First-principles data

We ran DFT-r2SCAN on the (100) surface of Sc2W3O12 [Pbcn] and found that its E_surf is 0.40 J m⁻². When Na25ZrNb7O32 [P1] is calculated with DFT-r2SCAN, the net magnetic moment μ is 0.00 μB/atom. We ran DFT-HSE06 on GeSi4Th3 [Amm2] and found that its theoretical bandgap is 0.00 eV. When HfNi [Pnma] is calculated with DFT-r2SCAN, the mean atomic volume is 16.0 Å^3/atom. We ran DFT-r2SCAN on a neutral Mn vacancy in MnPd4 [I4/m] (Mn-rich) and found that its ΔEf is 2.83 eV. We ran r2SCAN+rVV10 on O12Sn5Ti [P2/c] and found that its ρ is 6.68 g/cm3, its energy relative to competing phases is 21 meV atom⁻¹ and its crystal binding energy relative to isolated atoms is 5.30 eV/atom. We ran DFT-r2SCAN on H_i in Ni2Tm2Zr [P-1] (remark: 4f moments left out) and found that its binding energy for single-H insertion is 1.09 eV, its volume change on inserting one H atom is -1.4 Å³ and its change in total magnetic moment of the cell on adding one H atom is 0.00 μB. We ran r2SCAN+rVV10 on Mo12NbO48SbZr4 [P3] and found that its formation energy from the elements is -2.39 eV/atom. We ran r2SCAN+rVV10 on Na2O4Sr3(0001) surface [R-3m] and found that its electron affinity (semilocal DFT) is -1.12 eV and its ionization potential (semilocal DFT) is 2.65 eV. We ran a fit to the RPA's screening (on r2SCAN's bands) on zinc blende CSi and found that its inverse screening radius is 1.43 Å⁻¹. We ran r2SCAN+rVV10 on CsBa4Ge5 [Cmcm] (remark: the magnetic order is undecided) and found that its net magnetic moment μ is 0.04 μB/atom. When MgNNi(101) surface [P4_2/mmc] is calculated with DFT-r2SCAN, the E_surf is 1.28 J m⁻². When Ac5Nd3O12(0001) surface [P3m1] is calculated with DFT-r2SCAN, the E_surf is 0.94 J m⁻². When Nb3O8Tl [P2_1/m] is calculated with DFT-r2SCAN, the theoretical bandgap is 2.81 eV. When NaLuF4 [P3] is calculated with DFT-r2SCAN, the mean atomic volume is 11.6 Å^3/atom. We ran DFT-r2SCAN on Ag6As6GdO24RbSr4 [P-1] and found that its mean atomic volume is 15.2 Å^3/atom. We ran the study of adsorption in HSE06+D4 (starting from r2SCAN+rVV10's structures) on FI13Nb6(010) surface [Aea2] (slab: large) and found that its CO adsorption energy (HSE06+D4) is -0.88 eV. When LiAs3O8 [P21/c] is calculated with r2SCAN+rVV10, the formation energy from the elements is -1.45 eV/atom. We ran DFT-r2SCAN on Sr8Hf3Ge5O24 [Pm-3m] and found that its mean atomic volume is 12.0 Å^3/atom. When O4Si3 [C2] is calculated with DFT-r2SCAN, the formation energy from the elements is -2.37 eV/atom. When antiperovskite GeOSr3(121) surface [Pnma] is calculated with DFT-r2SCAN, the E_surf is 0.69 J m⁻². We ran DFT-r2SCAN on Au2Ca5Tl4 [Pbam] and found that its mean atomic volume is 26.7 Å^3/atom. When Ac2OSn(150) surface [Cmcm] is calculated with DFT-r2SCAN, the E_vac − EF is 2.73 eV. We ran r2SCAN+rVV10 on CsLaTe2 [C2/m] and found that its rigidity modulus is 13 GPa and its E is 34 GPa. We ran DFT-r2SCAN on CuGe8N16Zn7 [P1] and found that its rigidity modulus is 89 GPa and its E is 229 GPa. When rock-salt MgS [Fm-3m] is calculated with DFT-HSE06, the theoretical bandgap is 3.82 eV. When LiN4PSiZn(110) surface [I-4] is calculated with DFT-r2SCAN, the E_surf is 2.59 J m⁻². We ran PET-OMat corrected by r2SCAN+U, by classical dynamics on infinite-layer BaFeO2 (element: O, temperature: 1200, vacancies: 2) and found that its log10 O self-diffusivity (or upper limit) in MD simulations with a DFT-corrected force field at T = 1200 K and 2% O-site vacancy concentration is -5.42 cm²/s, its log O-ion conductivity (or upper bound) at 1200 K with 2% O vacancies is 0.17 log₁₀ of S/cm and its Arrhenius barrier E_act for O diffusion at a vacancy fraction of 2% on O sites, by MD with a DFT-corrected force field is 0.66 eV. When H_i in chalcopyrite BeCN2 [I-42d] is calculated with the study of a defect (r2SCAN, against HSE06's band edges), the E_form (mid-gap Fermi level, growth conditions favoring the defect) is 3.50 eV. When AuSc15Ge8Se32 [C2/m] is calculated with r2SCAN+rVV10, the ρ is 4.67 g/cm3, the energy relative to competing phases is 103 meV atom⁻¹ and the crystal binding energy relative to isolated atoms is 4.61 eV/atom. We ran DFT-HSE06 on Mg6N16Ti9 [P2] and found that its net magnetic moment μ is 0.00 μB/atom. We ran DFT-r2SCAN on CuTcO4 [I41/a] and found that its formation energy from the elements is -1.23 eV/atom.